Calculated properties

Q: What does PBEsol+SOC give for tetragonal Zr2CN (P4/mmm) (ε_biax = +3% in the (100) plane, all other strains zero)?
A: The N(E) within ~0.2 eV of EF is 0.269 states/eV per atom and the average Fermi velocity is 7.736 10⁵ m/s.

Q: What does PBEsol give for orthorhombic Li2HOI (Pnma)?
A: The enthalpy of formation is -1.53 eV atom⁻¹.

Task: estimate the MACE-MPA-0 (machine-learned potential) result for CuPt-ordered Ga0.5Al0.5As (remark: without LO-TO splitting).
Answer: top zone-centre optical mode 330 cm⁻¹

Q: What does PET-MAD-S 1.6 (machine-learned potential) give for rhombohedral Ta2Nb2WC5 (R-3m)?
A: The enthalpy of formation is -0.53 eV atom⁻¹.

Task: estimate the LDA result for monoclinic Sn3ZnO4 (C2/m).
Answer: enthalpy of formation -1.21 eV atom⁻¹

Q: What does r2SCAN give for SrCu2Sb2 (P-3m1)?
A: The volumetric mass density is 6.158 g/cc, the mean nearest-neighbour (NN) spacing is 2.737 angstrom, the cell parameter a is 4.455 angstrom, the unit cell dimension c is 7.190 angstrom and the mean Cu-site bond distance (CN = 4) is 2.596 angstrom.

Task: estimate the AM05 result for a freestanding sheet of PtS2.
Answer: calculated energy band gap 1.80 eV

Task: estimate the PBE result for FePtPdNi (Cmmm) (-0.75% biaxial strain in the (001) plane).
Answer: N(E) within ~0.2 eV of EF 1.065 states/eV per atom, spin polarization P close to the Fermi level -53.30 %, largest single-site spin moment (m_max) 3.029 μ_B, strain-induced change in total energy 1.796 meV per atom and mean in-plane stress σ∥ (positive = tensile) -2.499 GPa